Within RPBE, a Tb$_{4}$GeSi$_{3}$(001) slab [#25] is found to have an adsorption energy of O by RPBE of -1.47 eV.

Within r2SCAN meta-GGA, Ca$_{2}$BN$_{2}$F [#62] is found to have a net magnetic moment of 0.00 μB/atom.

Ag32Sn7WSe32 [Cm] was studied in HSE06 hybrid DFT, where its calculated band gap equals 0.38 eV.

Ga$_{6}$La$_{4}$O$_{15}$ [#46] (ion: Cu, by: interstitial, directions: 1) was studied in r2SCAN (on a learned potential's structures, which DFT didn't relax again where its forces were small, with any size correction from that potential's own relaxations), where its migration barrier for interstitial Cu along the easiest path equals 1.368 eV.